First-principles data

- Ta3Nb3AsP5 in Cm: HSE06 hybrid DFT calculated E_LUMO − E_HOMO 0.091 eV
- Mg3CdZn2O6 in C222, neutral Zn vacancy, 48-atom cell, from the pure elements: MACE-MPA-0 (machine-learned potential) ΔEf 3.96 eV
- (010) CaNi2In2 surface in C2/m, 7.9 Å film: r2SCAN+rVV10 work function φ 3.87 eV
- tavorite LiFeSO4F, neutral V_{S}, 32-atom cell, from the pure elements: DFT (PBEsol) (remark: doubtful) ΔEf 4.72 eV